DFT results

ordered Ga$_{0.5}$Al$_{0.5}$Se$_{0.5}$S$_{0.5}$ in P3m1, (0001) biaxial strain, ε$_{∥}$ = +2.4%, ε$_{⊥}$ = 0 by GW (G₀W₀@PBE) → computed E$_{gap}$ 2.0 eV